DFT results

compound & symmetry & case & method & remark & result \\
\hline
quartz (SiO$_{2}$) & P3$_{2}$21 & P$_\text{O}$ defect, μ$_{tot}$(q = +5) = 0 μB, μ$_{tot}$(q = +4) = 1 μB & HISS & it has rearranged away from the named sites; an unsure charge correction; one vibration describes it poorly; such values missed their lab check & electron–phonon coupling strength (Huang–Rhys factor) in charge state +5, from the geometry of charge state +4 40; effective phonon energy at charge +5, +5/+4 configuration coordinate 41 meV; electron–phonon coupling strength (Huang–Rhys factor) in charge state +4, from the geometry of charge state +5 130; effective phonon energy at charge +4, +5/+4 configuration coordinate 23 meV; 0 K emission peak width (FWHM) for capture of a CBM electron by the +5 charge state 0.68 eV \\
monoclinic HfO$_{2}$ & - & H$_\text{i}$–Sr$_\text{Hf}$, μ$_{tot}$(q = -2) = 1 μB, μ$_{tot}$(q = -3) = 0 μB & DD-r2SCAN & one charge is never the lowest (negative U); the pair isn't bound at some charges; one vibration describes it poorly; such values missed their lab check & electron–phonon coupling strength (Huang–Rhys factor) in charge state -2, from the geometry of charge state -3 61; effective phonon energy at charge -2, -2/-3 configuration coordinate 25 meV; electron–phonon coupling strength (Huang–Rhys factor) in charge state -3, from the geometry of charge state -2 66; effective phonon energy at charge -3, -2/-3 configuration coordinate 32 meV; 0 K emission peak width (FWHM) for capture of a CBM electron by the -2 charge state 0.59 eV \\